Calculated properties

Crystal & Symmetry & Theory & Result \\
\hline
Sc6RhZn2 & Immm & r²SCAN & formation energy -0.39 eV per atom \\
Y$_{5}$Au$_{2}$Sn & I4/mcm & r²SCAN & interband ε2 (0.5 eV) 55; interband ε2 (0.75 eV) 38; interband ε2 (1 eV) 35; interband ε2 (1.25 eV) 27; interband ε2 (1.5 eV) 19; interband ε2 (2 eV) 13 \\